otherwise H-passivated 4H-SiC(0001), reaction C3H8(g) → CH(CH3)2* + H* (dissociative adsorption) at two neighbouring top atoms (bare Si and bare Si), 0.98 nm² surface cell | r2SCAN+rVV10 (remark: this method missed its lab check on barriers; a higher saddle may lie on the way; a spin crossing wasn't calculated; its electronic state is in doubt) | apparent barrier referenced to separated reactants 0.60 eV
reaction RuCp2(g) → Ru(s) + 15/2 C(s) + 5/2 CH4(g) | r2SCAN+rVV10//rev-vdW-DF2 (remark: this method missed its lab check, putting depositions too far uphill) | E$_{elec}$(products) − E$_{elec}$(reactants) -4.67 eV | free energy change of the reaction at 200 °C, 1 bar of each gas -5.52 eV | free energy change of the reaction at 300 °C, 1 bar of each gas -5.69 eV | free energy change of the reaction at 400 °C, 1 bar of each gas -5.84 eV
hydroxyl-covered monoclinic HfO$_2$($\bar{1}$11) with OH densities of 2.3 nm⁻² (terminal) and 2.3 nm⁻² (bridging), C atom (bonded to 3 H and C; one of 4 alike) of intact adsorbed Hf(NEtMe)4, areal coverage of 0.76 per square nanometer | r2SCAN ΔSCF on r2SCAN+rVV10 geometries (remark: not checked against measurements) | C 1s binding energy shift relative to C bonded to 3 H and one C in gas-phase Hf(NEtMe)4 -0.50 eV | initial-state part of the C 1s shift (relative to C bonded to 3 H and C in gaseous Hf(NEtMe)4) 0.57 eV | final-state (screening) part of the C 1s shift (relative to C bonded to 3 H and C in gaseous Hf(NEtMe)4) -1.07 eV
a-InGaZnO$_4$ model prepared by cooling at 270 K/ps, O atom (neighbours Zn at 1.89 Å (which has 4 O), Zn at 1.97 Å (5 O), In at 2.09 Å (6 O)), quenched sample no. 2, free of defects, convolved with a 1 eV broadening function, energies calibrated on the observed peak of ZnO | r2SCAN with half a core hole (remark: not checked against measurements; a learned potential made the glass) | absolute height of the 1st of 3 peaks in the oxygen K-edge absorption spectrum 0.91 Mb | O K-edge XAS peak cross-section (peak 2 of 3) 1.02 Mb | O K-edge NEXAFS cross section at the 3rd of 3 maxima 0.48 Mb
Mo(NH$_3$)F$_5$* → Mo(NH$_2$)(HF)F$_4$* on the Mo/N-terminated β-Mo$_2$N(001) surface | r2SCAN+rVV10//rev-vdW-DF2 (remark: the same calculation in rev-vdW-DF2 missed its lab check; may include the slab's own magnetism; a reactant or product has no intact minimum; further bonds break past the saddle) | forward activation barrier from the adsorbed reactant 0.41 eV
hydroxylated α-Al$_2$O$_3$(0001) (15.3 bridging OH per nm²) with adsorbed ZrF$_4$, molecularly adsorbed at 0.73 per nm² | rev-vdW-DF2//r2SCAN+rVV10 (remark: not checked against measurements) | adsorption energy (negative if bound) -2.02 eV
OH/NH-covered β-Si$_3$N$_4$(0001), with 6.0 OH nm⁻² and 6.0 NH nm⁻², MoO2Cl2 adsorbed on a full inhibitor layer of bis(dimethylamino)dimethylsilane (bound by SiMe2(NMe2)2 + H* → SiC4H12N* + C2H7N; 2.0 per nm²), 1.50 nm² supercell | transition-state theory on r2SCAN+rVV10 (remark: not checked against measurements; the slab has a lower form; with estimated vibrations) | common logarithm of k$_{des}$ in s⁻¹ for the molecularly adsorbed species leaving intact at 250 °C 12.2
Ba$_2$Pd$_5$Ge$_4$ (Cmce, no. 64), r²SCAN geometry, c < a < b setting | r2SCAN + SOC + Boltzmann transport with a constant mean free path (remark: not checked against measurements) | three-axis average of the transverse orbital MR at a field-mean free path product of 100 T nm 3.2 % | three-axis average of the transverse orbital MR at a field-mean free path product of 1000 T nm 65 % | orbital magnetoresistance with field parallel to current (average of three axes, B times mean free path = 100 T nm) 1.1 % | orbital magnetoresistance with field parallel to current (average of three axes, B times mean free path = 1000 T nm) 16 %